First-principles data

As measured, undoped Mg3N2 (anti-bixbyite, Ia-3) has a band gap of 2.8 eV. Calculations on S_N (5-fold site) in magnesium nitride [P6_3/mmc, No. 194] (1 in 28) with HSE06 yield a computed largest gap near E_F of 2.226 eV and a computed ε(lowest unoccupied) − ε(highest occupied) of 0.000 eV. Calculations on Hg_Cd in Sr2CdO3 [Imm2, No. 44] (1 in 5) with PET-OMAD-S (machine-learned potential) yield a substitutional energy of 1.08 eV. With LDA, we obtain for the (110) surface of NbNi2 [Cmcm] (7.7 Å film) a D(E) averaged from about 0.2 eV below to about 0.2 eV above E_F of 0.675 states/eV per atom. With rev-vdW-DF2, we obtain for W3Se5S [Cm, No. 8] an average volume per atom of 20.2 Å³/atom. Calculations on Nb_Cr× in Nb2Cr3Al [R-3m, No. 166] (24-atom cell, from the pure elements) with r2SCAN yield a formation enthalpy of 0.42 eV. With r²SCAN+D3(BJ), we obtain for a sheet of Na2H6PtO6 [P-3] (2 layers) an ionisation energy of 5.00 eV. With r2SCAN, we obtain for V_Zn× in SrMg8Zn4 [C2/m, No. 12] (26-atom cell) a D(E) averaged from about 0.4 eV below to about 0.4 eV above E_F of 0.382 states/eV per atom. With PBEsol, we obtain for F_i× in Cd5Zn2Se3Te4 [P1, No. 1] (28-atom cell, from the pure elements) a formation enthalpy of -1.83 eV. With HSE06, we obtain for a (110)-oriented In2GaAs3 surface [C222_1, No. 20] (11.3 Å film) a computed band gap E_g of 1.28 eV. With HSE06, we obtain for W substituting for Sc in Sc2NbSi2 [P4/mbm] (1 in 12) a D(E) averaged from about 0.4 eV below to about 0.4 eV above E_F of 0.511 states/eV per atom. Calculations on RuCo2PtAl4 [R-3m, No. 166] with MACE-MPA-0 (machine-learned potential) (remark: without LO-TO splitting) yield a top zone-centre optical mode of 320 cm-1. Calculations on C_i× in Ti3B2 [P4/mbm, No. 127] (30-atom cell) with GAM yield a D(E) averaged from about 0.4 eV below to about 0.4 eV above E_F of 0.810 states/eV per atom. Calculations on the (010) surface of PdCu4 [C2/m] (5.5 Å film) with r2SCAN (remark: doubtful) yield an E_vac − E_F of 4.64 eV. Calculations on a neutral Mo-on-Ni antisite in MoNi3 [P63/mmc] (24-atom cell, Ni-rich) with PET-OMat-S (machine-learned potential) yield a formation enthalpy of 0.24 eV. Calculations on P_Te (site 5 of 5) in La2Te5 [P2_1/m, No. 11] (1 in 20) with r²SCAN+D4 (remark: doubtful: it includes the strain energy of another functional's geometry) yield a substitutional energy of 1.05 eV. With r²SCAN+rVV10, we obtain for V_Pb× (site 3 of 3) in Pb3SnS4 [P2_1/m, No. 11] (32-atom cell) a M_tot per cell of 0.000 μB and a largest local magnetic moment (spin contribution) of 0.000 μB.